DFT results

DFT (PBE) run on Zr3Te2S(10-10) in R32, 7.4 Å thick film finished: vacuum work function = 3.56 eV
PBE+D3(BJ) run on PbTl2GeTe2 in R3m, isolated sheet, number of layers: 1 (remark: doubtful) finished: vacuum work function = 5.24 eV
revPBE run on CoAl6, (100) slab, approx. thickness: 9 Å, orientation: {310} (parent cubic basis), substitution: Ru for outermost Al finished: vacuum work function = 4.50 eV
r2SCAN+SOC run on CuSnO2 in P4mm, sheet, 3 layers finished: vacuum work function = 5.18 eV